hydrogenated amorphous SiCN with 39 atomic percent hydrogen (simulated as Si36N22C28H54), reaction Si-N + HCl → Si-Cl + H-N of one molecule with one Si-N bond, at one 1.77 Å bond picked as typical, with the attacked Si bonded to 1 N and 3 C, and the leaving N to 3 Si at angles of 113° and 119° to the bond, at the transition state by r2SCAN+rVV10 (remark: the glass is a bond-switching model; the highest of 2 saddles) → partial charge of the attacked silicon from Bader analysis 2.59 e, Bader charge on the leaving N atom -2.00 e, partial charge (Bader) on the molecule's Cl -0.70 e, net atomic charge of the transferred H from Bader analysis 0.47 e
methyl-terminated OSG (SiCOH) with Me/Si ≈ 0.67 (Si27C18O45H54 cell), reaction Si-O + H2S → Si-SH + H-O of one molecule with one Si-O bond, with the unreacted molecule next to a single site chosen for low TS energy (bond length 1.63 Å, attacked Si bound to 3 O and 1 C, leaving O bound to 2 Si at 140° to the bond) by r2SCAN+rVV10 (remark: the glass is a bond-switching model) → partial charge of the attacked silicon from Bader analysis 3.15 e, Bader charge on the leaving O atom -1.65 e, partial charge (Bader) on the molecule's S 0.02 e, net atomic charge of the transferred H from Bader analysis 0.00 e
a-SiO2, reaction Si-O + HBr → Si-Br + H-O of one molecule with one Si-O bond, one typical scissile bond of 1.61 Å in the bare host, first coordination shell of the Si to be attacked: 4 O, of the leaving O: 2 Si subtending 158° by r2SCAN+rVV10 (remark: a learned potential made the glass) → partial charge of the attacked silicon from Bader analysis 3.27 e, Bader charge on the leaving O atom -1.64 e
hydrogenated amorphous SiCN with 21 atomic percent hydrogen (simulated as Si46N32C26H28), reaction Si-H + NH3 → Si-NH2 + H2 of one molecule with one Si-H bond, at one 1.49 Å bond picked for a low product, with the attacked Si bonded to 1 H, 2 N and 1 C, and the leaving H to 1 Si, before the molecule comes by r2SCAN+rVV10 (remark: the glass is a bond-switching model) → partial charge of the attacked silicon from Bader analysis 2.87 e, Bader charge on the leaving H atom -0.67 e
hydrogenated amorphous SiC with 42 atomic percent hydrogen (simulated as Si40C44H60), reaction Si-CH3 + H2 → Si-H + CH4 of one molecule with one Si-CH3 bond, at one 1.86 Å bond picked as typical, with the attacked Si bonded to 4 C, and the leaving C to 3 H and 1 Si at angles of 107°, 113° and 114° to the bond, in the product by r2SCAN+rVV10 (remark: the glass is a bond-switching model) → partial charge of the attacked silicon from Bader analysis 2.70 e, Bader charge of the molecule's attacking hydrogen -0.65 e
fluorosilicate glass (SiOF) with 7% F (modelled as Si36F8O68), reaction Si-O + H2 → Si-H + H-O of one molecule with one Si-O bond, at one 1.62 Å bond picked for a low transition state, with the attacked Si bonded to 1 F and 3 O, and the leaving O to 2 Si at an angle of 122° to the bond, before the molecule comes by r2SCAN+rVV10 (remark: the glass is a bond-switching model) → partial charge of the attacked silicon from Bader analysis 3.27 e, Bader charge on the leaving O atom -1.62 e
a-Si2N2O, reaction Si-N + H2 → Si-H + H-N of one molecule with one Si-N bond, at one 1.69 Å bond picked as typical, with the attacked Si bonded to 1 O and 3 N, and the leaving N to 3 Si at angles of 90° and 156° to the bond, in the product by r2SCAN+rVV10 (remark: a learned potential made the glass; the attacked bond doesn't fully break) → partial charge of the attacked silicon from Bader analysis 3.05 e, Bader charge on the leaving N atom -2.08 e, Bader charge of the molecule's attacking hydrogen -0.68 e, net atomic charge of the transferred H from Bader analysis 0.48 e
organosilicate glass (SiCOH) with CH2 as a quarter of its bridges (modelled as Si32C16O48H32), reaction Si-C + NH3 → Si-NH2 + H-C of one molecule with one Si-C bond, at one 1.84 Å bond picked for a low product, with the attacked Si bonded to 3 O and 1 C, and the leaving C to 2 H and 2 Si at angles of 106°, 111° and 117° to the bond, before the molecule comes by r2SCAN+rVV10 (remark: the glass is a bond-switching model) → partial charge of the attacked silicon from Bader analysis 3.15 e, Bader charge on the leaving C atom -1.39 e
OSG (SiCOH) with one methyl group per Si atom (modeled as Si22C22O33H66), reaction Si-O + HCl → Si-Cl + H-O of one molecule with one Si-O bond, at one 1.64 Å bond picked for a low transition state, with the attacked Si bonded to O at 1.62, O at 1.64, O at 1.65 and C at 1.84 Å, and the leaving O to 2 Si at an angle of 127° to the bond, before the molecule comes by r2SCAN+rVV10 (remark: the glass is a bond-switching model) → partial charge of the attacked silicon from Bader analysis 3.14 e, Bader charge on the leaving O atom -1.64 e
amorphous Si44N62H26 (a model of SiN:H at 20 at.% H concentration), reaction Si-N + H2S → Si-SH + H-N of one molecule with one Si-N bond, at one 1.77 Å bond picked as typical, with the attacked Si bonded to 1 H and 3 N, and the leaving N to 3 Si at angles of 106° and 126° to the bond, at the transition state by r2SCAN+rVV10 (remark: the glass is a bond-switching model; other bonds change too; the highest of 2 saddles; a higher saddle may lie on the way) → partial charge of the attacked silicon from Bader analysis 2.92 e, Bader charge on the leaving N atom -2.07 e, partial charge (Bader) on the molecule's S -0.61 e, net atomic charge of the transferred H from Bader analysis 0.44 e
silicon-rich hydrogenated amorphous silicon nitride (SiN:H) with 13% H (modelled as Si52N56H16), reaction Si-N + H2O → Si-OH + H-N of one molecule with one Si-N bond, at one 1.78 Å bond picked for a low transition state, with the attacked Si bonded to 3 N and 1 Si, and the leaving N to 3 Si at angles of 103° and 113° to the bond, at the transition state by r2SCAN+rVV10 (remark: the glass is a bond-switching model) → partial charge of the attacked silicon from Bader analysis 2.68 e, Bader charge on the leaving N atom -2.20 e, partial charge (Bader) on the molecule's O -1.36 e, net atomic charge of the transferred H from Bader analysis 0.59 e
a-Si3N4, reaction Si-N + HCl → Si-Cl + H-N of one molecule with one Si-N bond, product structure, from one representative bond of length 1.8 Å between the attacked Si (bound to 4 N) and the departing N (bound to 3 Si, at 100° and 135° to the bond) by r2SCAN+rVV10 (remark: a learned potential made the glass; other bonds change too; the molecule splits at another bond first) → partial charge of the attacked silicon from Bader analysis 3.02 e, Bader charge on the leaving N atom -1.97 e, partial charge (Bader) on the molecule's Cl -0.79 e, net atomic charge of the transferred H from Bader analysis 0.44 e